Computed values

We ran r2SCAN+U on RbFe4Nb3O12 in P1 and found that its net moment is 0.00 μB/atom.